Calculated properties

## PdTeSe in P-3m1, No. 164, (2+2) SL
rVV10 results
bulk modulus: 57 GPa